WC gives the (001) surface of Ti5In6 (Immm) (19.8 Å film) (remark: doubtful: it includes the strain energy of another functional's geometry) a surface energy of 1.5 J/m².
r²SCAN predicts that a (11-20)-oriented surface of Nb₄W₂Mo₃ (P-3m1, trigonal) (film thickness 6.8 Å) has a surface energy of 3.0 J/m².
HSE12+SOC predicts that a (110)-oriented surface of BaCa₃Ge₂ (Pmc2₁, orthorhombic) (film thickness 8.6 Å) (remark: doubtful: it includes the strain energy of another functional's geometry) has a surface energy of 0.7 J/m².
EAM (force field) gives the (010) surface of TiCoAl4 (Amm2) (7.8 Å film) a surface energy of 1.1 J/m².
HSEsol gives a (11-20)-oriented surface of La₂SbSe (R-3m, rhombohedral) (film thickness 11.1 Å) (remark: doubtful: it includes the strain energy of another functional's geometry) a surface energy of 1.0 J/m².
EAM (force field) gives a (100)-oriented surface of CoCu₅Al (I4mm, tetragonal) (film thickness 3.9 Å) a surface energy of 1.8 J/m².
r²SCAN predicts that a (001)-oriented surface of CaMgIn (Pnma, orthorhombic) (film thickness 4.4 Å) has a surface energy of 0.8 J/m².
HISS predicts that a (110)-oriented surface of CaCuO₂ (Cmmm, orthorhombic) (film thickness 18.9 Å) (remark: doubtful: it includes the strain energy of another functional's geometry) has a surface energy of 1.4 J/m².
GGA-PBEsol predicts that a (100)-oriented surface of VCr₈ (I4/mmm, tetragonal) (film thickness 12.7 Å) (remark: doubtful: a missing or small moment may come from starting with too little spin, or none) has a surface energy of 4.1 J/m².
HSE predicts that a (11-20)-oriented surface of Cs₅CuSb₂ (R-3m, rhombohedral) (film thickness 12.7 Å) has a surface energy of 0.2 J/m².
GGA-PBEsol predicts that a (100)-oriented surface of Na₅GaGe₂ (P2₁/m, monoclinic) (film thickness 11.1 Å) has a surface energy of 0.4 J/m².
PBEsol+D3(BJ) predicts that a (010)-oriented surface of lithium azide (LiN₃) (film thickness 6.6 Å) (remark: doubtful: it includes the strain energy of another functional's geometry) has a surface energy of 0.5 J/m².